Nb-doped MoS2 (10^20.55 cm⁻³) grown at 1100 °C with an anion share of 0.8 by r2SCAN (remark: an upper limit) → log₁₀ of the charge carried by compensating defects in e per cm³ 12
Ni2Th2CmN5 (space group Immm, #71) by r2SCAN → largest site-resolved magnetic moment 6.48 Bohr magnetons, volume magnetization μ0M 0.57 T, modulus of the electron spin polarization P(EF) 63 %, energetic preference for ferromagnetism over the lowest-lying alternative ordering 35.5 meV per magnetic atom
CsThAu4 (space group P6/mmm, #191) by r2SCAN+rVV10 → formation energy per atom -0.52 eV/atom
LaPdSb (space group P63mc, #186) by r2SCAN+rVV10 → magnetization M 0.00 μB/atom
NaLi2Au2 (space group P4/mbm, #127) by r2SCAN → theoretical density 8.16 g cm⁻³, cohesive energy Ec 2.64 eV/atom, density of states at the Fermi level 0.264 per eV per atom
Os2P (space group Fm-3m, #225) by PBE → magnetization M 0.00 μB/atom
NaThPb4 (space group P4/mmm, #123) by r2SCAN+rVV10 → theoretical density 10.59 g cm⁻³, cohesive energy Ec 3.62 eV/atom, density of states at the Fermi level 0.558 per eV per atom
Cs2S2O3·H2O (space group C2/m) by r2SCAN+rVV10 → formation energy per atom -1.54 eV/atom
Ga2TeS2 (space group I41md) by HSE06 → calculated smallest valence-to-conduction band separation at the same k-point 3.12 eV
β-platinum dioxide by r2SCAN → theoretical density 11.73 g cm⁻³, energy relative to competing phases -171 meV/atom, cohesive energy Ec 4.41 eV/atom [lab value: PtO2 (phase not stated): density = 10200 kg/m³ (298 K)]
PbVO3Cl (space group Pca21, #29) by r2SCAN+rVV10 → exfoliation energy normalised by in-plane area 22.0 meV/Å^2, exfoliation energy E_exf (dispersion term omitted) 6.4 meV/Å^2
NaAg2BiCl6(0001) surface (space group R-3, #148) by r2SCAN+rVV10 → E_vac − E_CBM (semilocal DFT) 4.06 eV, semi-local DFT ionization potential (IP) 7.54 eV
Ba4CuTa3O12 (space group Cm, #8) by r2SCAN → theoretical density 7.78 g cm⁻³, cohesive energy Ec 6.54 eV/atom
three-coordinated O vacancy next to Nb and Si dopants in HfO2 (Δμ(O) = −3 eV) by HSE06 → lattice relaxation energy for the first electron 0.992 eV, optical trap depth of the first electron 3.68 eV, effective U 0.851 eV, Eb 0.620 eV
LiHf4IrBi2 (space group I4/mcm, #140), spin polarization neglected by r2SCAN → theoretical density 13.07 g cm⁻³, cohesive energy Ec 5.33 eV/atom, density of states at the Fermi level 0.763 per eV per atom
IrInSn(101) surface (space group P4/nmm, #129) by r2SCAN → activation barrier Ea for dissociative adsorption of H2O(g) calculated with the r2SCAN functional 0.31 eV, r2SCAN activation energy for dissociation of adsorbed H2O 0.72 eV, H2O dissociation TS energy (r2SCAN) 0.31 eV, H2O adsorption energy ΔE_ads in the molecular state from r2SCAN -0.41 eV, DFT-r2SCAN energy of side-by-side H2O dissociation products -0.14 eV